First-principles data

Compound  Space group  Theory  Remark  Result
As₅GaY₄  Imm2, orthorhombic  PBEsol  doubtful  directionally averaged hole effective mass (harmonic mean) 1.017 m_0
AsMgPSi  I2₁2₁2₁, orthorhombic  r2SCAN  -  directionally averaged hole effective mass (harmonic mean) 0.318 m_0; G_Hill 35.35 GPa; Young's modulus (Voigt–Reuss–Hill average) 91.27 GPa; highest zone-center phonon frequency of the computed cell 463.9 cm⁻¹; energy relative to the composition-weighted average of MgSiP₂ and MgSiAs₂ in their I-42d forms 5.284 meV per atom; ν (Hill average) 0.291
RbPbTlBr6  P312  TASK  doubtful  directionally averaged hole effective mass (harmonic mean) 5.621 m_0
BiF₂S₂Sb  Pmn2₁, orthorhombic  LDA  -  directionally averaged hole effective mass (harmonic mean) 0.622 m_0